First-principles data

| compound | system | theory | remark | energy relative to the wurtzite phase [meV per formula unit] |
|---|---|---|---|---|
| layered hexagonal Zn0.67Mg0.33O (layers constrained to be planar) doped with 8.33% Li on the cation sublattice and charge-compensated by 4.17% vacancies on the O sublattice | σ = 0, single SQS configuration, Zn28Mg16Li4O46 | r2SCAN meta-GGA | not checked against measurements | 35.4 |
| layered hexagonal (held flat) AlN with Mg on 8.33% of the cation sites and Ge on 8.33% of the cation sites | stress-free, one quasi-random Al40Mg4Ge4N48 cell | GGA-PBEsol | not checked against measurements | 191.9 |
| layered hexagonal phase of Zn0.67Mg0.33O with titanium on 4.17% of the cation sites and a compensating cation-vacancy concentration of 4.17% of those sites, constrained to stay flat | σ = 0, single SQS configuration, Zn28Mg16Ti2O48 | DFT-LDA | not checked against measurements | 7.9 |
| rock-salt AlN co-doped with 16.7 at.% Be and 16.7 at.% Si (cation basis) | σ = 0, single SQS configuration, Al32Be8Si8N48 | DFT-LDA | the same calculation in r2SCAN+rVV10 missed its lab check | 343.8 |
| layered hexagonal phase of AlN containing zinc at 25% and molybdenum at 8.33% of the cation sites, constrained to stay flat | σ = 0, single SQS configuration, Al32Zn12Mo4N48 | r2SCAN meta-GGA | not checked against measurements; an electronic state is unsure; a structure has almost no gap, so the k-mesh may be too coarse; a structure wasn't relaxed in its final electronic state | 209.5 |
| layered hexagonal phase of AlN containing lithium at 8.33% and phosphorus at 8.33% of the cation sites, constrained to stay flat | σ = 0, single SQS configuration, Al40Li4P4N48 | GGA-PBEsol | not checked against measurements | 119.9 |
| layered hexagonal phase of AlN containing strontium at 8.33% and zirconium at 8.33% of the cation sites, constrained to stay flat | σ = 0, single SQS configuration, Al40Sr4Zr4N48 | HSE06 on r2SCAN+rVV10 geometries | not checked against measurements | 256.0 |
| layered hexagonal phase of GaN containing beryllium at 12.5% and germanium at 12.5% of the cation sites, constrained to stay flat | σ = 0, single SQS configuration, Ga36Be6Ge6N48 | HSE06 on r2SCAN+rVV10 geometries | not checked against measurements | 456.1 |
| layered hexagonal phase of AlN containing lithium at 12.5% and vanadium at 12.5% of the cation sites, constrained to stay flat | σ = 0, single SQS configuration, Al36Li6V6N48 | r2SCAN+rVV10 | not checked against measurements; a structure wasn't relaxed in its final electronic state; a structure has almost no gap, so the k-mesh may be too coarse; sensitive to the k-mesh or electronic state | 42.0 |
| zinc blende AlN with Mg on 6.25% of the cation sites and compensating vacancies on 2.08% of the N sites | stress-free, one quasi-random Al45Mg3N47 cell | GGA-PBEsol | not checked against measurements | 41.4 |
| layered hexagonal phase of GaN containing lithium at 4.17% and hafnium at 8.33% of the cation sites, constrained to stay flat | σ = 0, single SQS configuration, Ga42Hf4Li2N48 | HSE06 on r2SCAN+rVV10 geometries | not checked against measurements | 368.8 |
| zb-Al0.67Sc0.33N:Zn,Hf with Zn on 8.33% and Hf on 8.33% of cation sites | σ = 0, single SQS configuration, Al24Sc16Hf4Zn4N48 | DFT-LDA | not checked against measurements | 121.7 |
| rock-salt GaN co-doped with 8.33 at.% Be and 8.33 at.% Hf (cation basis) | σ = 0, single SQS configuration, Ga40Be4Hf4N48 | r2SCAN+rVV10 | this method missed its lab check | 704.2 |
| AlN in the flat-layer P6_3/mmc-type hexagonal structure (planarity imposed), 25% of cation sites occupied by Dy | σ = 0, single SQS configuration, Al36Dy12N48 | HSE06 on r2SCAN+rVV10 geometries | not checked against measurements | 247.7 |
| layered hexagonal phase of GaN containing lithium at 2.08% and hafnium at 4.17% of the cation sites, constrained to stay flat | σ = 0, single SQS configuration, Ga45Hf2LiN48 | r2SCAN+rVV10 | not checked against measurements | 414.1 |